First-principles data

PtPdS2 in P2/m, #10, (100) surface plane, 15.3 Å slab | MACE-MPA-0 (machine-learned potential) | surface energy 0.7 J/m²